Computed values

Compound & Case & Method & Remark & Result \\
\hline
Ti_Al substitutional defect at the Σ7 (321)[-111] symmetric tilt GB in NiAl (CsCl type) & replacing the most tightly squeezed aluminum atom, one solute atom for every 0.92 nm² & r2SCAN meta-GGA & not checked against measurements & energy change on moving the solute from a substitutional site in bulk NiAl to the segregation site 0.35 eV \\
Mg_Ni substitutional defect at the coincidence interface between NiAl(110) and O-terminated SiO2(0001) (α-quartz) & 1 solute per 1.74 nm², 15:8 surface unit cell match, twist angle 30°, SiO2 strain 2.9% and 0.8% & RPBE & not checked against measurements; an idealized interface, with no sites tried inside the SiO2; the partner has distorted; the solute relaxes over 1 Å off that site & lowest segregation energy, referenced to a substitutional site in bulk NiAl (negative values favour segregation) -3.05 eV \\
Al replacing Ni at the coincidence-site interface joining the (110) face of NiAl to the N-terminated (000-1) face of wurtzite AlN & antisite substitution at the most compressed Ni site, one antisite atom every 0.93 nm², surface cells coinciding 8:11, rotation angle 12.4°, AlN strained 3.7%/-2.7% & r2SCAN meta-GGA & not checked against measurements; an idealized interface, with no sites tried inside the AlN; the antisite atom relaxes over 1 Å off that site & energy change on moving the solute from a substitutional site in bulk NiAl to the segregation site -1.69 eV \\